DFT results

The (11-20) surface of hexagonal AsO4Tl3 (No. 173) (Tl-terminated, with TlO beneath, from the bulk band edges) was studied in DFT-HSE06, where its ionization energy equals 5.80 eV.
Zn vacancy in Zn4Se3S (P-43m) was studied in r²SCAN with HSE06 band edges (remark: further charges may be stable), where its unpaired electrons (charge -1) equals 1 and its unpaired electrons (charge -2) equals 0.00.
The (102) surface of tetragonal AlCu2InS4 (No. 121) (S-terminated, with Cu2InAlS2 beneath) was studied in DFT-r2SCAN, where its surface energy equals 0.58 J/m2.
Within DFT-r2SCAN, Mg_Al–V_Al in AlN (remark: Mg_Al–v_Al can rearrange into a lower defect; v_Al can rearrange into a lower defect) is found to have a binding energy (positive if they attract) (Mg_Al(-1) + v_Al(+1) → Mg_Al–v_Al(0)) of 0.47 eV, a binding energy (positive if they attract) (Mg_Al(-1) + v_Al(0) → Mg_Al–v_Al(-1)) of -0.05 eV, a binding energy (positive if they attract) (Mg_Al(-1) + v_Al(-1) → Mg_Al–v_Al(-2)) of -0.37 eV and a binding energy (positive if they attract) (Mg_Al(-1) + v_Al(-2) → Mg_Al–v_Al(-3)) of -0.85 eV.